HSE gives Cs2AgCuCl6 [I4/mmm] a volume of 29.5 Å^3/atom.
r²SCAN predicts that CsFe(CO3)2 [R-3c] has a magnetization M of 0.00 μB/atom.
r²SCAN predicts that Ru2LuP2 [I4/mmm] has a bulk modulus B of 190 GPa.
GGA-PBE gives EuSr2I4Cl2 [C2/c] a ρ of 3.41 g/cm³, an E_compound − E_competing phases of 19 meV/atom and a cohesive energy of the solid of 3.43 eV/atom.
r2SCAN+rVV10 gives T2-Al2MgC2 a ρ of 2.99 g/cm³, an E_compound − E_competing phases of -40 meV/atom and a cohesive energy of the solid of 5.14 eV/atom.
r2SCAN+U predicts that ordered W0.5Mo0.5F3 [P4/mmm] has a maximum local magnetic moment of 1.74 μB, a net magnetization of 0.00 T and a min(E_non-FM) − E_FM of -103 meV per magnetic atom.
r²SCAN predicts that Ni2FeMnSb2 [P-4m2] has a heat of formation of -0.23 eV/atom.
r²SCAN gives Fe3Ta [P63/mmc] a maximum local magnetic moment of 2.30 μB, a net magnetization of 1.27 T, a modulus of the electron spin polarization P(E_F) of 59 % and a min(E_non-FM) − E_FM of 29 meV per magnetic atom.
GGA-PBE predicts that OsV2 [I4/mmm] has a magnetization M of 0.00 μB/atom.
r²SCAN predicts that Cu2Ti2MgP4 [P-3m1] has a calculated E_g of 0.00 eV.
r²SCAN gives NiYbH5 [Immm] a volume of 7.8 Å^3/atom.
r²SCAN gives CuPtRhFe [P4mm] a ρ of 12.95 g/cm³, an E_compound − E_competing phases of 25 meV/atom, a cohesive energy of the solid of 5.14 eV/atom and a density of states at the Fermi level of 0.30 per eV per atom.
r²SCAN predicts that FeTeSe [P213] (no spin) has a volume of 18.3 Å^3/atom.
r²SCAN predicts that Rh2SrSi2 [I4/mmm] has a heat of formation of -0.98 eV/atom.
HSE predicts that Cd3K2CsP3 [P-62m] has a calculated E_g of 0.87 eV.
GGA-PBE predicts that NaB3O5 [C2] has a calculated E_g of 5.46 eV.